tetragonal nickel titanium (TiNi) in P4/nmm by r2SCAN -> total DOS at the Fermi energy 1.086 states/eV per atom, mean Fermi speed 2.133 10⁵ m/s
tetragonal ZrHfN$_2$ in P4/mmm by MACE-MPA-0 (machine-learned potential) (remark: without LO-TO splitting) -> highest optical phonon frequency at Γ 455 cm-1
trigonal Ni$_3$CoAl$_6$ in P3m1 by LDA -> computed E$_{gap}$ 0.00 eV
SnPtS2Se2 in P3m1, +1.2% uniaxial strain along [1-100] by HSE06@PBE -> computed direct band gap 1.819 eV
orthorhombic CoNi$_3$Si$_8$ in Cmmm, +3% [001] uniaxial strain by GFN1-xTB (tight binding) -> atomic volume 14.6 A^3/atom
ZrNi5 in F-43m by LDA -> atomic volume 11.7 A^3/atom
orthorhombic GaAl$_3$As$_4$ in Amm2, -3% [100] uniaxial strain by PBEsol -> atomic volume 22.4 A^3/atom
orthorhombic RbKMnAs$_2$ in Cmcm by PBE -> largest local spin magnetic moment μ$_{spin}$ 3.230 μ_B
VCl2Br2 in Cm, at 3 GPa by PBE+D3(BJ) -> atomic volume 22.5 A^3/atom
InGa3O6 in Cm, -3% biaxial strain in the (010) plane by GFN1-xTB (tight binding) -> strain energy per atom 15.91 meV/atom, mean biaxial stress (tension positive) -7.412 GPa
rhombohedral CsLuCl$_4$ in R$\bar{3}$m by PBEsol -> cell parameter a 4.823 Å, cell length c 26.31 Å, D$_{calc}$ 4.228 g/cm^3, mean nearest-neighbour distance 2.767 Å
ordered In0.5Ga0.5AlO3 in R3, +3% uniaxial strain along [11-20], other dimensions held by PBE -> conduction-band effective mass 0.28 m₀
orthorhombic Ge$_2$S$_3$Se in Imm2 by PBEsol -> mean density of states in a window of roughly ±0.4 eV centred on E$_F$ 0.202 states/eV per atom
rhombohedral InAl$_3$O$_6$ in R3, biaxial ε$_∥$ = -1.5%, (10$\bar{1}$0) plane by PBE0@PBE -> computed direct band gap 6.089 eV
monoclinic GeSi$_3$O$_8$ in P2/m by PBE -> computed direct band gap 3.908 eV
H2ZrTeO6 in R-3 by PBE -> conduction-band effective mass 1.07 m₀